First-principles data

single niobium adatom at an A-type step, with its square microfacet, on Cu(111); r²SCAN+rVV10 (remark: the adatom is metastable, as it's lower once it enters or rearranges the surface); distance to the nearest Cu atom (at the step's foot) 2.55 Å; Bader charge (at the step's foot) 0.79 e; magnitude of its Hirshfeld spin moment (at the step's foot) 2.13 μB